Computed values

| formula | case | theory | remark | result |
|---|---|---|---|---|
| PbTiO₃ perovskite | pseudomorphic (001) layer, equibiaxial strain -3%, crystal symmetry P4mm | r2SCAN+rVV10 | not checked against measurements; functionals give different forms of the perovskite cell | share of O in the valence band edge 0.66; share of Pb in the valence band edge 0.33; share of Ti in the conduction band edge 0.98 |
| SrTiO₃ perovskite (2 In_Ti + 1 O vacancy per 8 f.u.) | most favorable arrangement found, P1 symmetry, no external stress | r2SCAN+rVV10 | not checked against measurements | share of O in the valence band edge 0.97; share of Ti in the conduction band edge 0.94 |
| anatase-type TiO₂ with Ti-site co-doping by 1 Mg and 2 Ta per 8 formula units | most stable configuration found, cell and ions fully relaxed, Cm symmetry | r2SCAN+rVV10 | not checked against measurements | share of O in the valence band edge 0.97; share of Ti in the conduction band edge 0.90; share of Ta in the conduction band edge 0.07 |
| Al/Cl co-substituted rutile TiO₂ (2 Ti-site Al and 2 O-site Cl per 8 f.u.) | most stable configuration found, cell and ions fully relaxed, Cm symmetry | r2SCAN+rVV10 | not checked against measurements | share of O in the valence band edge 0.79; share of Cl in the valence band edge 0.19; share of Ti in the conduction band edge 0.90; share of O in the conduction band edge 0.09 |
| perovskite CaTiO₃ with 1 Ti replaced by Zr in a supercell of 8 formula units | SG P1, stress = 0 | r2SCAN+rVV10 | not checked against measurements | share of O in the valence band edge 0.95; share of Ti in the conduction band edge 0.95 |
| (Ga, H) co-doped anatase TiO₂ (2 Ga_Ti + 2 H_i in 8 f.u.) | most favorable arrangement found, P21 symmetry, no external stress | r2SCAN+rVV10 | not checked against measurements | share of O in the valence band edge 0.97; share of Ti in the conduction band edge 0.98 |
| SrTiO₃ perovskite | (111) epi layer, fully strained to SrIrO₃, sp. gr. C1c1 | r2SCAN+rVV10 | not checked against measurements | share of O in the valence band edge 0.98; share of Ti in the conduction band edge 0.92; share of O in the conduction band edge 0.05 |
| KNbO₃ perovskite | (001)-oriented film under -1% biaxial strain, space group Cm | r2SCAN+rVV10 | not checked against measurements; functionals give different space groups | share of O in the valence band edge 1; share of Nb in the conduction band edge 0.90; share of O in the conduction band edge 0.09 |
| perovskite SrTiO₃ with 1 Ti replaced by Si in a supercell of 4 formula units | unstressed P4/m structure | r2SCAN+rVV10 | not checked against measurements | share of O in the valence band edge 0.98; share of Ti in the conduction band edge 0.96 |
| TiO₂ anatase | Imma phase under +2% (100) epitaxial strain | r2SCAN+rVV10 | not checked against measurements | share of O in the valence band edge 0.98; share of Ti in the conduction band edge 0.98 |
| rutile-phase TiO₂ containing 2 Y in place of Ti and 1 vacant O site per 8 formula units | film orientation: (110), in-plane lattice: clamped to MoO₂, space group: P1, configuration: lowest in energy found | r2SCAN+rVV10 | not checked against measurements; the rutile cell is partly reconstructed; functionals give different space groups; for one orientation of the dopants | share of O in the valence band edge 0.88; share of Y in the valence band edge 0.08; share of Ti in the conduction band edge 0.85; share of O in the conduction band edge 0.13 |
| TiO₂ (rutile) | (110) film strained 50% of the way to the lattice of RuO2, space group Cmm2 | r2SCAN+rVV10 | not checked against measurements | share of O in the valence band edge 0.99; share of Ti in the conduction band edge 0.96 |
| anatase TiO2 with 2 Mg for Ti and 4 Ta for Ti in 12 formula units | lowest arrangement found, stress-free, space group P-1 | r2SCAN+rVV10 | not checked against measurements | share of O in the valence band edge 0.97; share of Ti in the conduction band edge 0.80; share of Ta in the conduction band edge 0.12; share of O in the conduction band edge 0.08 |
| (001)-stacked superlattice of MgO and CaO, both in the sodium chloride structure | layers alternately 3 and 1 cation planes thick, unstressed cell, SG P4/mmm | r2SCAN+rVV10 | not checked against measurements | share of O in the valence band edge 0.97; share of Mg in the conduction band edge 0.45; share of O in the conduction band edge 0.43; share of Ca in the conduction band edge 0.12 |
| perovskite LaScO3 | (001) film at +2% biaxial strain, space group P21/m | r2SCAN+rVV10 | not checked against measurements | share of O in the valence band edge 0.95; share of Sc in the conduction band edge 0.59; share of La in the conduction band edge 0.37 |
| rutile TiO2 | (101) film strained 50% of the way to the lattice of RhO2, space group P21/c | r2SCAN+rVV10 | not checked against measurements | share of O in the valence band edge 0.97; share of Ti in the conduction band edge 0.96 |
| rutile TiO2 with 2 Y for Ti and 1 O vacancy in 8 formula units | lowest arrangement found, (110) film clamped to the lattice of IrO2, space group Cm | r2SCAN+rVV10 | not checked against measurements; the rutile cell is partly reconstructed; for one orientation of the dopants | share of O in the valence band edge 0.95; share of Ti in the conduction band edge 0.93; share of O in the conduction band edge 0.07 |
| (110)-stacked superlattice of perovskite-structured SrTiO₃ and BaTiO₃ | space group Pm, 1 then 3 cation planes repeated, no applied stress | r2SCAN+rVV10 | not checked against measurements | share of O in the valence band edge 0.99; share of Ti in the conduction band edge 0.91; share of O in the conduction band edge 0.07 |
| B1 MgO with 4 substitutional Be on the Mg sublattice per 16-formula-unit supercell | lowest arrangement found, stress-free, space group Pmn21 | r2SCAN+rVV10 | not checked against measurements | share of O in the valence band edge 0.96; share of O in the conduction band edge 0.48; share of Be in the conduction band edge 0.26; share of Mg in the conduction band edge 0.25 |
| CaTiO₃ in the perovskite structure with 3 Y and 3 Al substituting for Ca and Ti, respectively, per 8 f.u. | space group P1, single quasi-random configuration, relaxed stress-free cell | r2SCAN+rVV10 | not checked against measurements | share of O in the valence band edge 0.92; share of Ti in the conduction band edge 0.95 |
| perovskite BaZrO3 | (001) film at -2% biaxial strain, space group I4/mcm | r2SCAN+rVV10 | not checked against measurements | share of O in the valence band edge 0.97; share of Zr in the conduction band edge 0.88; share of Ba in the conduction band edge 0.07; share of O in the conduction band edge 0.05 |
| a (001) superlattice of rutile TiO2 and ZrO2 | 3 and 3 cation planes in turn, stress-free, space group Amm2 | r2SCAN+rVV10 | not checked against measurements | share of O in the valence band edge 0.99; share of Ti in the conduction band edge 0.88; share of Zr in the conduction band edge 0.07; share of O in the conduction band edge 0.05 |
| a (001) superlattice of anatase TiO2 and SiO2 | 3 and 1 cation planes in turn, stress-free, space group C2 | r2SCAN+rVV10 | not checked against measurements | share of O in the valence band edge 0.90; share of Ti in the valence band edge 0.10; share of Ti in the conduction band edge 0.98 |
| perovskite SrTiO₃ with 1 Ti replaced by Hf in a supercell of 4 formula units | fully strained epitaxial (001) film on SrVO₃, P4 phase | r2SCAN+rVV10 | not checked against measurements; for one orientation of the dopants | share of O in the valence band edge 0.96; share of Ti in the conduction band edge 0.96 |